Compound & Symmetry & System & Theory & Remark & Result \\
\hline
tetragonal RuRhNiAl3 & P4mm, tetragonal & - & HSE06 & - & energy of formation -1.0 eV per atom \\
cubic MgScIrNi (110) & F-43m, cubic & 8.8 Å thick layer & r2SCAN & - & computed band gap 0.0 eV \\
orthorhombic YNiGe2 (100) & Cmcm, orthorhombic & 6.1 Å thick layer & r2SCAN & - & work function 4.2 eV \\
orthorhombic PbClBr (110) & Pnma, orthorhombic & 7.8 Å thick layer & vdW-DF3-opt2 & doubtful: it includes the strain energy of another functional's geometry & surface energy 0.3 J/m² \\